First-principles data

Q: What does PET-OMAD-S (machine-learned potential) give for TiAl3-type InPd3 (starting from I4/mmm structure 2)?
A: The heat of formation is -0.5 eV per atom.

Q: What does PBE+D3(BJ) give for CuAgBr2 (P-4m2)?
A: The heat of formation is -0.3 eV per atom.

Q: What does vdW-DF-C09 give for Si3C2Ge (Imm2)?
A: The heat of formation is 0.1 eV per atom.

Q: What does LDA give for Pd3IrSi4 (Pm) (remark: doubtful: it includes the strain energy of another functional's geometry)?
A: The heat of formation is -0.6 eV per atom.

Q: What does PBE+D3(BJ) give for ZnMgO2 (Cm) (remark: doubtful: it includes the strain energy of another functional's geometry)?
A: The heat of formation is -2.1 eV per atom.

Task: estimate the MACE-MPA-0 (machine-learned potential) result for Zr2PbBaO6 (P4/mmm).
Answer: heat of formation -3.0 eV per atom

Task: estimate the PBEsol result for Ga2TeS (R-3m).
Answer: heat of formation -0.3 eV per atom

Task: estimate the PBE result for ErCrFe11 (Imm2).
Answer: heat of formation 0.0 eV per atom

Task: estimate the LAK result for PtCoGeSi (P4mm).
Answer: heat of formation -0.1 eV per atom

Q: What does PBEsol give for Pt2GeSi (Pmn21)?
A: The heat of formation is -0.6 eV per atom.

Task: estimate the WC result for spinel magnesium cobaltite (starting from the Fd-3m phase) (remark: doubtful: it includes the strain energy of another functional's geometry).
Answer: heat of formation -1.7 eV per atom

Task: estimate the PBE result for Al3PAs2 (P3m1).
Answer: heat of formation -0.5 eV per atom